Computed values

r²SCAN gives a Ga atom (bonded to 4 O; 3.57 Å from the defect) at an O vacancy holding two H (charge +2; as one H on metal and a hydroxyl; the missing O was bonded to 2 In and 2 Ga; nearest metals Ga at 1.7 Å, In at 2.3 Å, In at 2.4 Å, Ga at 2.6 Å and In at 3.5 Å) in amorphous indium gallium zinc oxide with an atomic ratio of In:Ga:Zn = 3:2:1 (remark: not checked against measurements; a learned potential made the glass; without the cell's charged background, about 0.2 eV higher per unit of positive charge; with the core hole its sign may differ) an initial-state Ga 1s binding energy relative to the average for gallium in the defect-free film of 0.23 eV and an initial-state gallium 1s core-electron binding energy minus that of the same atom without the defect of 0.01 eV. r²SCAN predicts that a Ga atom (bonded to 5 O; 3.96 Å from the defect) at an O vacancy holding one H (charge -1; as H on metal; the missing O was bonded to 1 In, 1 Ga and 2 Zn; nearest metals Zn at 1.9 Å, Zn at 2.0 Å, Ga at 2.2 Å, In at 2.2 Å and Ga at 3.4 Å) in amorphous indium gallium zinc oxide with an atomic ratio of In:Ga:Zn = 1:4:1 (remark: not checked against measurements; a learned potential made the glass; metals trap two of the electrons, and in HSE06 such forms are almost never as stable as charge +1; includes a lasting rearrangement of the glass; without the cell's charged background, about 0.2 eV higher per unit of positive charge; with the core hole its sign may differ) has an initial-state Ga 1s binding energy relative to the average for gallium in the defect-free film of 0.04 eV and an initial-state gallium 1s core-electron binding energy minus that of the same atom without the defect of -0.09 eV. r²SCAN predicts that a Ga atom (bonded to 5 O; 2.84 Å from the defect) at interstitial H (charge +1; as a hydroxyl; nearest metals Ga at 2.4 Å, Ga at 2.4 Å, Ga at 2.8 Å, Ga at 3.0 Å and Ga at 3.1 Å) in amorphous gallium zinc oxide with an atomic Ga:Zn ratio of 5:1 (remark: not checked against measurements; a learned potential made the glass; without the cell's charged background, about 0.2 eV higher per unit of positive charge; with the core hole its sign may differ) has an initial-state Ga 1s binding energy relative to the average for gallium in the defect-free film of -0.03 eV and an initial-state gallium 1s core-electron binding energy minus that of the same atom without the defect of 0.11 eV. r²SCAN predicts that a Ga atom (bonded to 4 O; 3.27 Å from the defect) at an O vacancy holding one H (charge -1; as H on metal; the missing O was bonded to 4 In; nearest metals In at 2.0 Å, In at 2.2 Å, In at 2.4 Å, In at 2.6 Å and Ga at 3.4 Å) in amorphous indium gallium oxide with an atomic In:Ga ratio of 2:1 (remark: not checked against measurements; a learned potential made the glass; it may ionize in a larger cell; metals trap two of the electrons, and in HSE06 such forms are almost never as stable as charge +1; includes a lasting rearrangement of the glass; without the cell's charged background, about 0.2 eV higher per unit of positive charge; with the core hole its sign may differ) has an initial-state Ga 1s binding energy relative to the average for gallium in the defect-free film of -0.03 eV and an initial-state gallium 1s core-electron binding energy minus that of the same atom without the defect of 0.15 eV. r²SCAN predicts that a Ga atom (bonded to 4 O; 3.67 Å from the defect) at an O vacancy with one H 2.9 Å away (charge -1; as H on metal; the missing O was bonded to 1 Ga and 3 Zn; the metals nearest to the vacant site are Zn at 1.7 Å, Ga at 1.7 Å, Zn at 1.7 Å, Zn at 2.6 Å and Zn at 2.9 Å) in amorphous indium gallium zinc oxide with an atomic ratio of In:Ga:Zn = 1:3:6 (remark: not checked against measurements; a learned potential made the glass; metals trap two of the electrons, and in HSE06 such forms are almost never as stable as charge +1; without the cell's charged background, about 0.2 eV higher per unit of positive charge; with the core hole its sign may differ) has an initial-state Ga 1s binding energy relative to the average for gallium in the defect-free film of 0.10 eV and an initial-state gallium 1s core-electron binding energy minus that of the same atom without the defect of -0.09 eV. r²SCAN gives a Ga atom (bonded to 4 O; 3.88 Å from the defect) at an O vacancy with one H 2.6 Å away (charge -1; as H on metal; the missing O was bonded to 3 In; the metals nearest to the vacant site are In at 1.5 Å, In at 2.0 Å, In at 2.3 Å, Ga at 3.1 Å and Zn at 3.2 Å) in amorphous In-Ga-Zn oxide (In:Ga:Zn = 2:3:1) (remark: not checked against measurements; a learned potential made the glass; metals trap two of the electrons, and in HSE06 such forms are almost never as stable as charge +1; without the cell's charged background, about 0.2 eV higher per unit of positive charge; with the core hole its sign may differ) an initial-state Ga 1s binding energy relative to the average for gallium in the defect-free film of -0.14 eV and an initial-state gallium 1s core-electron binding energy minus that of the same atom without the defect of 0.04 eV. r²SCAN gives a Ga atom (bonded to 4 O; 3.23 Å from the defect) at an O vacancy holding one H (charge -1; as H on metal; the missing O was bonded to 2 In and 2 Zn; nearest metals Zn at 1.7 Å, Zn at 1.9 Å, In at 2.4 Å, Zn at 2.5 Å and Ga at 3.2 Å) in amorphous indium gallium zinc oxide with an atomic ratio of In:Ga:Zn = 3:1:1 (remark: not checked against measurements; a learned potential made the glass; it may ionize in a larger cell; metals trap two of the electrons, and in HSE06 such forms are almost never as stable as charge +1; includes a lasting rearrangement of the glass; without the cell's charged background, about 0.2 eV higher per unit of positive charge; with the core hole its sign may differ) an initial-state Ga 1s binding energy relative to the average for gallium in the defect-free film of -0.06 eV and an initial-state gallium 1s core-electron binding energy minus that of the same atom without the defect of -0.20 eV. r²SCAN predicts that a Ga atom (bonded to 4 O; 3.72 Å from the defect) at an O vacancy (charge +2; the missing O was bonded to 2 In and 1 Zn; nearest metals Zn at 1.7 Å, In at 2.5 Å, In at 2.6 Å, In at 3.4 Å and In at 3.5 Å) in amorphous indium gallium zinc oxide with an atomic ratio of In:Ga:Zn = 10:1:1 (remark: not checked against measurements; a learned potential made the glass; without the cell's charged background, about 0.2 eV higher per unit of positive charge; with the core hole its sign may differ) has an initial-state Ga 1s binding energy relative to the average for gallium in the defect-free film of -0.21 eV and an initial-state gallium 1s core-electron binding energy minus that of the same atom without the defect of 0.10 eV.